First-principles data

When monoclinic Al2SeSCl2 (Pm) (uniaxially strained by +1.2% along [010]) is calculated with TASK, the optical transition energy (median) is 9.654 eV.